{"compound": "Ge(100)-(2×1):Br with one Br per dimer atom", "system": "etch step (*Ge)2(*GeBr)GeBr + NH3(g) → (*Ge)2(*GeBr)Ge(NH2) + HBr(g) (NH3 replacing Br), simulation box with 1.28 nm² in-plane area", "method": "r2SCAN+rVV10", "zero-point correction to the adsorption energy before reaction [eV]": 0.12, "zero-point correction to the reaction energy (from the separated reactants to the separated products) [eV]": -0.09}
{"compound": "β-Si3N4(0001) slab with 6.0 OH and 6.0 NH surface sites per nm²", "system": "reaction O-H* + WF6 → O-WF5* + HF (first ligand exchange), simulation box cross-sectional area: 1.50 nm2", "method": "r2SCAN+rVV10", "remark": "includes a rearrangement of the surface; other bonds change too", "zero-point correction to the adsorption energy before reaction [eV]": 0.06}
{"compound": "α-cristobalite SiO2(101) with a single-silanol surface concentration of 4.9 × 10¹⁴ cm⁻²", "system": "reaction O-GaEt2* + NH2 → O-GaEt(CH2CH2)* + NH3 (hydrogen abstraction by a radical; following O-H* + GaEt3 → O-GaEt2* + C2H6; the grafted Ga is bonded to one O and one OH of the surface), simulation box cross-sectional area: 1.63 nm2", "method": "r2SCAN+rVV10", "remark": "no other adsorption site was searched", "zero-point correction to the adsorption energy before reaction [eV]": 0.08}
{"compound": "Si(100)-(2×1), with one Cl on each dimer atom", "system": "etch step (*Si)2(*SiCl)SiCl + FNO(g) → (*Si)(*SiCl)SiClF + *Si(NO) (FNO breaking the Si-Si back bond), 1.18 nm² cell", "method": "r2SCAN+rVV10", "zero-point correction to the adsorption energy before reaction [eV]": 0.02}